crystal	symmetry	case	functional	remark	result
(10-10) MgZn2-type YRu2 surface	-	9.0 Å film	r2SCAN meta-GGA	-	average nearest-neighbor distance 2.643 Å; film thickness (nucleus to nucleus) 7.763 Å; minimum distance between any two atoms 2.404 Å
(11-20) CuAl3 surface	R-3m	7.0 Å film	r2SCAN meta-GGA	-	average nearest-neighbor distance 2.609 Å; film thickness (nucleus to nucleus) 5.557 Å; minimum distance between any two atoms 2.456 Å
V2CdBr6	C2/m	sheet, 2 layers	HSE06+D3	not the ground state	average nearest-neighbor distance 2.665 Å; z_max − z_min of the atomic positions 9.494 Å; average interlayer spacing 6.397 Å
(11-20) ordered In0.5Al0.5Se surface	R3m	9.3 Å film	DFT (PBEsol)	-	average nearest-neighbor distance 2.545 Å; film thickness (nucleus to nucleus) 8.074 Å; minimum distance between any two atoms 2.372 Å
(110) ordered Zr0.8Ti0.2C surface	I4/mmm	6.9 Å film	r2SCAN meta-GGA	-	average nearest-neighbor distance 2.238 Å; film thickness (nucleus to nucleus) 4.632 Å; minimum distance between any two atoms 2.077 Å
(110) orthorhombic Ti3Sn surface	-	5.0 Å film	r2SCAN meta-GGA	-	average nearest-neighbor distance 2.623 Å; film thickness (nucleus to nucleus) 3.637 Å; minimum distance between any two atoms 2.542 Å
Ta4Nb5Rh	P4/mmm	(110) surface, 9.2 Å film	r2SCAN meta-GGA	-	average nearest-neighbor distance 2.728 Å; film thickness (nucleus to nucleus) 6.885 Å; minimum distance between any two atoms 2.584 Å
WRh2Cu	-	(100) film, about 8 Å thick ({110} on the underlying tetragonal axes), with Co for the outermost Cu	DFT (PBEsol)	-	average nearest-neighbor distance 2.514 Å; z_max − z_min of the atomic positions 5.827 Å; distance from a substituted site to the nearest host atom in the film 2.482 Å
Cu3AgN4C4O4	P-1	-	rev-vdW-DF2	-	average nearest-neighbor distance 1.401 Å; lattice constant a 5.497 Å; unit-cell edge length b 6.671 Å; unit-cell edge length c 6.916 Å; avg. distance from Ag to its 2 NNs 2.214 Å; avg. distance from Cu to its 2 NNs 1.917 Å
Sc5Ru4Au	P4/mmm	(101) surface, 9.4 Å film	r2SCAN meta-GGA	-	average nearest-neighbor distance 2.645 Å; film thickness (nucleus to nucleus) 8.797 Å; minimum distance between any two atoms 2.518 Å
Y2AsSb	P63/mmc	(11-20) surface, 6.2 Å film	r2SCAN meta-GGA	-	average nearest-neighbor distance 2.850 Å; film thickness (nucleus to nucleus) 4.610 Å; minimum distance between any two atoms 2.766 Å
SnSi4C3Ge2	Imm2	two-dimensional crystal, 2 layers	r2SCAN+rVV10	-	average nearest-neighbor distance 2.025 Å; z_max − z_min of the atomic positions 28.11 Å; average interlayer spacing 15.93 Å
(110) NiVO4 surface	C2/m	10.5 Å film	DFT (PBEsol)	-	average nearest-neighbor distance 1.762 Å; film thickness (nucleus to nucleus) 9.509 Å; minimum distance between any two atoms 1.647 Å
Ti2Ta2Ru3Cu	R3m	(11-20) surface, 6.6 Å film	r2SCAN meta-GGA	-	average nearest-neighbor distance 2.593 Å; film thickness (nucleus to nucleus) 4.554 Å; minimum distance between any two atoms 2.475 Å
(101) Sc2RuZn2 surface	I4/mmm	12.6 Å film	r2SCAN meta-GGA	-	average nearest-neighbor distance 2.628 Å; film thickness (nucleus to nucleus) 12.08 Å; minimum distance between any two atoms 2.493 Å
(010) BaPdIn surface	C2/m	4.7 Å film	r2SCAN meta-GGA	-	average nearest-neighbor distance 2.793 Å; film thickness (nucleus to nucleus) 2.878 Å; minimum distance between any two atoms 2.670 Å